Computed values

## V-Ru-Ir compound V6RuIr (#38)
r2SCAN results
remark: metallic, and in good metals electrons carry most of the heat
bulk modulus divided by modulus of rigidity: 2.32
longitudinal sound velocity: 6.44 km s⁻¹
transverse speed of sound: 3.37 km s⁻¹
vm: 3.77 km s⁻¹
characteristic Debye temperature Θ: 474 K
lower limit of lattice thermal conductivity: 1.3 W m⁻¹ K⁻¹

## Li4I3Br (#31)
r2SCAN+rVV10 shifted to the HSE06 gap results
refractive index na at 589 nm: 1.82
refractive index nb at 589 nm: 1.82
nc(589 nm): 1.83

## Ag3PSe4 (#121)
r2SCAN+rVV10 results
average Bader volume of Ag: 23.3 Å³
average Bader volume of P: 15.6 Å³
average Bader volume of Se: 28.0 Å³

## Hf-Ni-Ir compound HfNiIr2 (#123)
r2SCAN results
DOS at EF with SOC: 0.62 per eV per atom
binding energy per atom relative to free atoms (SOC included): 6.57 eV/atom